Computed values

Crystal; Symmetry; System; Theory; Remark; Result
W2Nb4TaZrS16; Amm2; -; GFN1-xTB (tight binding); -; "DOS near EF (about ±0.4 eV) 0.704 states/eV per atom; mixing energy relative to TaNb2WS8 and ZrNb2WS8 in the Pmm2 structure -24.00 meV atom⁻¹"
InIr2W; P4/mmm; Pb_In defect, site fraction 1/8; HSE06; -; DOS near EF (about ±0.4 eV) 0.367 states/eV per atom
Ru4Zr3Sc; R-3m; Mg_Sc defect, site fraction 1/4; HSE06; -; DOS near EF (about ±0.4 eV) 0.252 states/eV per atom
Rh3Nb2Ta; P4/mmm; W_Ta defect, site fraction 1/4; HSE06; -; DOS near EF (about ±0.4 eV) 0.633 states/eV per atom
Zr4CN3; P-1; -; LDA; -; DOS near EF (about ±0.4 eV) 0.293 states/eV per atom
Sr2Au3Zn4Al; P-4m2; -; LDA; -; DOS near EF (about ±0.4 eV) 0.452 states/eV per atom
α-Ta2C; P-3m1; Na_Ta defect, site fraction 1/18; PBEsol; -; DOS near EF (about ±0.4 eV) 0.391 states/eV per atom
ZnLaCa; I4mm; neutral V_Ca defect, cell size N_atoms = 27; optB88-vdW; -; DOS near EF (about ±0.4 eV) 1.079 states/eV per atom
Mo2V12SiGe; Fm-3; -; LAK; -; DOS near EF (about ±0.4 eV) 0.839 states/eV per atom
Ir2LaB2N; I4/mmm; Rh_Ir defect, site fraction 1/10; rev-vdW-DF2; -; DOS near EF (about ±0.4 eV) 0.187 states/eV per atom
CrMo3Hf2; R-3m; neutral Cr_Mo defect, cell size N_atoms = 24; TASK; -; DOS near EF (about ±0.4 eV) 0.553 states/eV per atom
Ti2S3; R-3; -; r²SCAN; -; DOS near EF (about ±0.4 eV) 0.601 states/eV per atom
PtFe3N; R-3m; P_N defect, site fraction 1/7; r2SCAN+rVV10; -; "DOS near EF (about ±0.4 eV) 0.638 states/eV per atom; spin polarization near EF -69.77 %; net spin magnetization integrated over the cell 61.01 μB; largest local magnetic moment (spin contribution) 2.787 μB"
NiTeO; P4/nmm; Al substituting for Ni, 1 in 8; PBEsol; -; "DOS near EF (about ±0.4 eV) 0.573 states/eV per atom; spin polarization near EF -7.37 %; largest local magnetic moment (spin contribution) 0.981 μB"
Ni3Pd3GeSi2; P31m; Ga_Si defect, site fraction 1/6; MGGAC; -; DOS near EF (about ±0.4 eV) 0.299 states/eV per atom
La2Rh4GaAs3; C222; -; WC; -; DOS near EF (about ±0.4 eV) 0.666 states/eV per atom
RuCu8Al3; P3m1; neutral Al vacancy (next to 13 Cu and 1 Ru), 48-atom cell; r2SCAN+SOC; -; DOS near EF (about ±0.4 eV) 0.336 states/eV per atom
beta-AuTi3; Pm-3n; -; SCAN+rVV10; -; DOS near EF (about ±0.4 eV) 0.990 states/eV per atom
Ni2IrGe; P4/mmm; -; HSE06; -; DOS near EF (about ±0.4 eV) 0.463 states/eV per atom
HfSc4Mg3; P4/mmm; neutral V_Sc defect (next to 4 Hf, 4 Mg and 4 Sc), cell size N_atoms = 32; HSE06; -; DOS near EF (about ±0.4 eV) 0.689 states/eV per atom
PtTa; Pmma; -; HSE06; -; DOS near EF (about ±0.4 eV) 0.389 states/eV per atom
Cr3Si-type RhNb3; -; Au_Rh defect, 25% Au substitution; r2SCAN+SOC; -; DOS near EF (about ±0.4 eV) 0.942 states/eV per atom
Sn4InPd3La2; P-4m2; -; WC; -; DOS near EF (about ±0.4 eV) 0.409 states/eV per atom
Ca2YAg; P4mm; neutral Ag vacancy, 32-atom cell; HSE06; -; DOS near EF (about ±0.4 eV) 0.855 states/eV per atom
AlNb14Ti; P4/mmm; -; MS1; -; DOS near EF (about ±0.4 eV) 1.202 states/eV per atom
TiW2HfO8; Cmm2; -; LAK; -; DOS near EF (about ±0.4 eV) 0.282 states/eV per atom
Zn10Cu2Mg; P-1; Au_Cu defect (site 2 of 2), site fraction 1/4; LDA; -; DOS near EF (about ±0.4 eV) 0.268 states/eV per atom
Rh2SrSiGe; I4mm; neutral V_Si defect, cell size N_atoms = 25; AM05; -; DOS near EF (about ±0.4 eV) 0.405 states/eV per atom
K3Ta2PbO9; P-3m1; neutral K vacancy (site 2 of 2), 30-atom cell; TM; -; DOS near EF (about ±0.4 eV) 0.544 states/eV per atom
Heusler FeCo2Si; -; Cd_Fe defect, site fraction 1/8; PBEsol; -; "DOS near EF (about ±0.4 eV) 0.943 states/eV per atom; spin polarization near EF -59.06 %; net spin magnetization integrated over the cell 38.56 μB; largest local magnetic moment (spin contribution) 2.791 μB"
TeSe; P2_12_12_1; -; LDA; doubtful; DOS near EF (about ±0.4 eV) 0.405 states/eV per atom
Sn3Zr5Si; P6_3/mcm; -; HSE06; -; DOS near EF (about ±0.4 eV) 0.451 states/eV per atom